{"compound": "K2ZrF6", "space_group": "P-31m", "method": "SevenNet-l3i5 (machine-learned potential)", "formation energy from the elements [eV atom⁻¹]": -3.43}
{"compound": "MoZrSi", "space_group": "Pnma, orthorhombic", "method": "OFR2", "remark": "doubtful: it includes the strain energy of another functional's geometry", "formation energy from the elements [eV atom⁻¹]": -0.73}
{"compound": "Ga₃AlAsBi₃", "space_group": "Pmm2, orthorhombic", "method": "DFT (r2SCAN)", "formation energy from the elements [eV atom⁻¹]": -0.11}
{"compound": "CuAgLa₂", "space_group": "P4/mmm, tetragonal", "method": "GAM", "formation energy from the elements [eV atom⁻¹]": -0.09}
{"compound": "TiAg₂STe₂", "space_group": "Cmc2₁, orthorhombic", "method": "DFT-PBEsol", "remark": "doubtful: a reported test of magnetic order or of stability may not show what is said of it", "formation energy from the elements [eV atom⁻¹]": -0.46}
{"compound": "Sr₃OS₂", "space_group": "P3̄m1, trigonal", "method": "SevenNet-0 (machine-learned potential)", "formation energy from the elements [eV atom⁻¹]": -2.27}
{"compound": "Pt₅CoMo₂", "space_group": "Amm2, orthorhombic", "method": "DFT (r2SCAN)", "formation energy from the elements [eV atom⁻¹]": -0.20}
{"compound": "Sr₅Sb₂OTe", "space_group": "P4/mmm, tetragonal", "method": "hybrid DFT (HSE06)", "formation energy from the elements [eV atom⁻¹]": -1.73}
{"compound": "Al₄NP₂Bi", "space_group": "P4̄m2, tetragonal", "method": "DFT (LDA)", "remark": "doubtful: it includes the strain energy of another functional's geometry", "formation energy from the elements [eV atom⁻¹]": -0.41}
{"compound": "WK₂RbS₄", "space_group": "I4̄2m, tetragonal", "method": "DFT-PBEsol", "formation energy from the elements [eV atom⁻¹]": -0.95}
{"compound": "Ni₄Ta", "space_group": "I4/m, tetragonal", "method": "hybrid DFT (HSE06)", "formation energy from the elements [eV atom⁻¹]": -0.15}
{"compound": "EuMn2P2", "space_group": "P-3m1", "method": "DFT-PBEsol", "formation energy from the elements [eV atom⁻¹]": -0.81}
{"compound": "Cd₂Mg₂CsP₃", "space_group": "P4mm, tetragonal", "method": "PET-OMat-S (machine-learned potential)", "formation energy from the elements [eV atom⁻¹]": -0.44}
{"compound": "ScY₂MgN", "space_group": "P4/mmm, tetragonal", "method": "DFT-PBEsol", "formation energy from the elements [eV atom⁻¹]": -0.82}
{"compound": "SnTiSr₄O₈", "space_group": "C2/m, monoclinic", "method": "DFT (r2SCAN)", "formation energy from the elements [eV atom⁻¹]": -2.99}
{"compound": "ordered Cs₀.₈K₀.₂H", "space_group": "R3̄m, rhombohedral", "method": "SCAN+rVV10", "formation energy from the elements [eV atom⁻¹]": -0.28}
{"compound": "Ag2W3Mo3O16", "space_group": "C2", "method": "DFT (r2SCAN)", "formation energy from the elements [eV atom⁻¹]": -1.85}
{"compound": "Ga₂In₂NSb₃", "space_group": "P3m1, trigonal", "method": "DFT (LDA)", "formation energy from the elements [eV atom⁻¹]": 0.09}
{"compound": "ZrInNaF₆", "space_group": "P312, trigonal", "method": "PET-MAD-S 1.6 (machine-learned potential)", "formation energy from the elements [eV atom⁻¹]": -3.32}
{"compound": "CaLiScIn", "space_group": "F-43m", "method": "SevenNet-l3i5 (machine-learned potential)", "formation energy from the elements [eV atom⁻¹]": -0.24}
{"compound": "BiAgMgBa", "space_group": "F4̄3m, cubic", "method": "DFT (r2SCAN)", "formation energy from the elements [eV atom⁻¹]": -0.34}
{"compound": "IrAsTe", "space_group": "Pmn2₁, orthorhombic", "method": "SCAN+rVV10", "formation energy from the elements [eV atom⁻¹]": -0.53}
{"compound": "ordered HgSe₀.₈Te₀.₂", "space_group": "R3m, rhombohedral", "method": "r²SCAN+rVV10", "formation energy from the elements [eV atom⁻¹]": -0.20}
{"compound": "SiSbTe3", "space_group": "P21/m", "method": "r²SCAN+rVV10", "formation energy from the elements [eV atom⁻¹]": 0.01}